First-principles data

- monoclinic hafnia, Ta_Hf–Sc_Hf, charge +1, spin 1/2, about C1 symmetry, nucleus: Hf with 7 O at 2.04 to 2.24 Å, 2.24 Å from the atom with the most spin: r²SCAN on HSE06 geometries (remark: the isotropic part lacks core polarization) A_iso(¹⁷⁷Hf) -13.6 MHz, dipolar ¹⁷⁷Hf hyperfine coupling constant T (A∥ = a_iso + 2T) -0.58 MHz
- HZO [No. 7], N_O–C_O, polar orthorhombic phase, Hf and Zr in alternate (001) planes, charge 0, spin 1/2, on the O site with 2 Hf and 2 Zr at a mean 2.19 Å and the O site with 2 Hf and 2 Zr at a mean 2.19 Å, about C1 symmetry, nucleus: Hf with 6 O at 2.02 to 2.26 Å and 1 N at 2.56 Å, 3.6 Å from the atom with the most spin: HSE06 (remark: the isotropic part lacks core polarization) A_iso(¹⁷⁷Hf) 29.1 MHz, dipolar ¹⁷⁷Hf hyperfine coupling constant T (A∥ = a_iso + 2T) 2.73 MHz